1. paratellurite (tellurium(IV) oxide), uniaxially strained by +2.4% along [100], zero transverse strain: PBEsol elastic strain energy 1.456 meV atom⁻¹, axial stress under uniaxial loading (tensile positive) 1.315 GPa
2. B5P2As2Sb (Imm2): mTASK (remark: doubtful) directional harmonic mean hole mass ⟨1/m$_{h}$*⟩⁻¹ 0.267 m_0
3. Ti2SnN (P63/mmc): MS-B86bl formation energy per atom -1.05 eV atom⁻¹
4. Ru$_{2}$PtAl$_{3}$ (Cmmm, No. 65): r²SCAN EPC constant λ 0.107, mean free path l$_{e}$ of conduction electrons at 300 K 40.21 nm
5. Zn$_{5}$S$_{2}$Se$_{2}$Te (R3m, No. 160), -1.5% equibiaxial strain in (10$\bar{1}$0): LDA calculated min. direct gap 0.191 eV
6. TaAs$_{2}$ (tantalum diarsenide) (P6$_{4}$22, No. 181): HSE06 calculated energy band gap 0.00 eV
7. Mg$_{2}$NbPb (C2/m, No. 12): PBEsol atomic volume 20.0 Å³ per atom
8. Zr3TaC (Pm-3m): r²SCAN atomic volume 18.9 Å³ per atom
9. PtPd$_{2}$Tl (C2/m, No. 12): PBEsol density of states within about 0.4 eV of the Fermi energy 0.829 states/eV per atom, highest Γ-point phonon frequency of the simulation cell 184.2 cm⁻¹
10. Ti$_{2}$TaN$_{3}$ (I4/mmm, No. 139): r²SCAN atomic volume 10.0 Å³ per atom
11. ScAl$_{3}$ (scandium trialuminide) (R$\bar{3}$m, No. 166), same cell size and shape as YAl$_{3}$: r²SCAN density of states within about 0.4 eV of the Fermi energy 0.372 states/eV per atom
12. CsRbInGaO4 (I-4), at 9 GPa: optB88-vdW atomic volume 16.7 Å³ per atom